Computed values

Ac2CoScO6 (space group Fm-3m) / PBEsol / volume: 12.1 Å³/atom
CsNp2Se6 (space group C2/m) / r2SCAN+rVV10 / largest atomic moment: 3.44 μB / magnetisation: 0.29 T / size of the spin polarisation at Fermi level: 100 %
LiLuOF2 (space group Cmcm) / r²SCAN / density: 6.97 g/cm³ / energy above competing phases: 69 meV/atom / cohesive energy: 5.79 eV/atom
Cs2LiCrI6 (space group P-3m1) / r2SCAN+rVV10 / density: 4.73 g/cm³ / energy above competing phases: -7 meV/atom / cohesive energy: 2.84 eV/atom
SrPdCd2 (space group Cmcm) / r²SCAN / formation energy: -0.52 eV/atom
KNiH3 (space group Pm-3m) / r²SCAN / density: 3.43 g/cm³ / energy above competing phases: 145 meV/atom / cohesive energy: 2.61 eV/atom
Na2BaO2 (space group I-42d) / HSE06 / formation energy: -1.68 eV/atom
ErTmN2 (space group R-3m) / r2SCAN+rVV10 (remark: 4f moments left out) / magnetic moment: 0.00 μB/atom
LiSc3Al2 (space group P-3m1) / r²SCAN / shear modulus: 43 GPa / Young's modulus: 105 GPa
SrHgSnS4 (space group Ama2) / r2SCAN+rVV10 / volume: 25.8 Å³/atom
Zn8(ClO4)(NO3)15 (space group R3) / HSE06 / calculated band gap: 4.37 eV
Mg2IrH6 (space group Fm-3m) / r²SCAN / volume: 8.0 Å³/atom